formula  symmetry  case  functional  remark  result
amorphous In-Ga-Zn-O (In:Ga:Zn = 2:1:2)  -  In atom (bonded to 5 O; 3.00 Å from the defect) at an O vacancy holding two H (charge 0; as two H on metals; the missing O was bonded to 2 In and 1 Zn; nearest metals Zn at 2.0 Å, In at 2.1 Å, Zn at 2.9 Å, In at 3.1 Å and Zn at 3.4 Å)  LAK on r2SCAN geometries  such values missed their lab check, which had only other elements; a learned potential made the glass; includes a lasting rearrangement of the glass  C_Q (e²qQ/h) of ¹¹⁵In 379 MHz
elementary step HCOOH* → CHOH* + O* on the Ru(0001) surface precovered by 1.3 chd nm⁻²  -  1.59 nm² cell, chd: 1,3-cyclohexadiene  rev-vdW-DF2  the search may have missed a lower arrangement of the layer  d(O–C) at the transition state for the bond being cleaved 1.80 Å; magnitude of the TS imaginary frequency with the slab atoms held fixed 283 cm⁻¹; net QTAIM charge on the adsorbate in the transition state -0.71 e; ΔE$_{ZPE}$‡ for the forward reaction -0.03 eV
Mo substituting for W in an isolated 2H-WSe$_2$ monolayer biaxially compressed by 2%  -  -  r2SCAN+rVV10  not checked against measurements  neutral formation energy with elemental references body-centred cubic molybdenum and tungsten -0.43 eV
monoclinic HfO2  P21/c  In on Hf's site next to Lu on Hf's site, net spin 1 μB at charge -1 and 0 μB at charge -2, in a metastable form at charge -2  r²SCAN  one charge is never the lowest (negative U); the pair isn't bound at some charges; such energies were too low in their lab check  vertical transition energy for radiative electron capture, initial charge state -1 3.50 eV
clean NiSi(010) surface (indexed in Pnma with b as the shortest axis)  -  surface Ni atom (bonded to 4 Si, and to W of the adsorbate; 0.1 Å above the adsorbate-free surface's top heavy atom) beside intact adsorbed W(NtBu)2(NMe2)2, surface coverage 0.44 nm⁻²  PBEsol ΔSCF on r2SCAN+rVV10 geometries  its lab check passed, but had no case like this; the thin slab distorts; the surface is metastable, as it has a lower form; partly dissociated, with a bond stretched by over 18%; its calibration, in a metal, may not carry over  E$_B$(Ni 2p3/2) (E$_F$ = 0, calibrated to one experimental line) 853.23 eV
OH-terminated α-cristobalite SiO$_2$(101), 4.9 single SiOH/nm²  -  reaction O-SiH2(NEt2)* + O3 → O-SiH2(NEtCHMe-OOOH)* (oxidant's insertion; following O-H* + SiH2(NEt2)2 → O-SiH2(NEt2)* + HNEt2; the grafted Si is bonded to one O of the surface), 1.63 nm² surface cell  rev-vdW-DF2//r2SCAN+rVV10  not checked against measurements; an electron probably moves on adsorption; the surface has already gained unpaired spins  adsorption energy of the reactant before it reacts (negative values mean binding) -0.42 eV
hydrogen outdiffusion at the molybdenum (111) surface  -  weakest-bound of 8 H adatoms per supercell (15.5 atoms/nm²), from its preferred site 2.15 to 4.3 Å below the surface to its preferred subsurface site in the top 2.15 Å, others still adsorbed  BEEF-vdW on rescaled rev-vdW-DF2 geometries  not checked against measurements; the saddle leads to a state with another adatom moved  overall barrier height excluding zero-point energy 0.25 eV
monoclinic ZrO$_2$  P2$_1$/c  nitrogen–germanium defect pair ($\mathrm{N_{O}}$–$\mathrm{Ge_{Zr}}$), charge +1, on the O site with 3 Zr at 2.05 to 2.16 Å, atom: Ge with 4 O at 1.79 to 1.98 Å and 1 N at 1.88 Å, part of the defect  r2SCAN ΔSCF  such values missed their lab check  Ge 2p XPS chemical shift vs. Ge on the Zr site (q = 0) -0.06 eV; initial-state term of ΔE$_B$(Ge 2p) (reference: Ge on the Zr site, defect charge 0) 0.02 eV; final-state component of the Ge 2p CLS (vs. Ge_Zr with q = 0) -0.08 eV